| crystal | space group | method | bulk modulus [GPa] |
|---|---|---|---|
| NbSc3O | Pm-3m | MACE-MPA-0 (machine-learned potential) | 101 |
| Cu8NiCo3 | P-3m1 | PET-OMat-S (machine-learned potential) | 158 |
| Mg3GeTe4 | I-42m | PBEsol | 35 |
| LuPtSi | Pnma | PET-OMAD-S (machine-learned potential) | 140 |
| CuSrLiF6 | P312 | PBEsol | 60 |
| MgZrFe4 | F-43m | PBEsol | 161 |
| LiIrGa2 | Fm-3m | PET-OMAD-S (machine-learned potential) | 128 |
| AlNi2Pd | P4/mmm | HSE06 | 155 |
| PbCd2SSe2 | P3m1 | PBEsol | 68 |
| Zn2Rh3Sb | P-3m1 | PBEsol | 193 |
| In6Hf | Fm-3m | MACE-MPA-0 (machine-learned potential) | 58 |
| ZnHg2PbS4 | I-42m | PET-OMAD-S (machine-learned potential) | 53 |
| Al2CuAsS2 | I-4m2 | PBEsol | 83 |
| MoW2B6 | R-3m | PBEsol | 328 |
| ZnHgBeTe3 | Imm2 | PET-OMAD-S (machine-learned potential) | 49 |
| NiCo4Fe | P3m1 | EAM (force field) | 173 |
| InPdLi2 | F-43m | PET-OMAD-S (machine-learned potential) | 65 |
| Mg2Cu3In | Cmmm | PBEsol | 87 |
| Mg2Cd2SeTe3 | R3m | PET-OMAD-S (machine-learned potential) | 39 |
| Al5P3NSb | R3m | PET-OMat-S (machine-learned potential) | 76 |
| Hg3STe2 | Imm2 | PET-OMAD-S (machine-learned potential) | 45 |
| LuHAt2 | P6_3/mmc | rVV10 | 30 |
| Al3PAsSb | P3m1 | PBEsol | 68 |
| GeSi2C2Sn | P3m1 | PBEsol | 119 |
| Na5Ge2 | R-3m | SevenNet-0 (machine-learned potential) | 16 |
| ZnHg4Se5 | I-4 | PBEsol | 54 |
| TiTa2SiC4 | P3m1 | PET-OMAD-S (machine-learned potential) | 196 |
| In2Sc2YN5 | R-3m | PET-OMAD-S+D3(BJ) (machine-learned potential) | 190 |
| Al2Re3Si4 | C2 | PET-MAD-S 1.6 (machine-learned potential) | 196 |
| Pb2GeSn | P3m1 | HSE06 | 38 |
| SrCaPd2Zn | Imm2 | PET-OMat-S (machine-learned potential) | 51 |
| Ga2MgSe4 | P-42m | PBEsol | 40 |